Calculated properties

## 4H-SiC in P63mc, Cl on C's site next to a vacancy of C, 4H polytype, charge +3, on the C site with 4 Si at 1.89 Å and the C site with 4 Si at 1.88 to 1.90 Å, atom: Si with 2 C at 1.91 Å and 1 Si at 2.33 Å, 1.4 Å from the defect
r2SCAN results
remark: the vacancy's electrons may be shared out unevenly
ground-state q_Bader(Si): 1.14 e
shift in the QTAIM atomic charge of Si from its value in the defect-free crystal: -1.59 e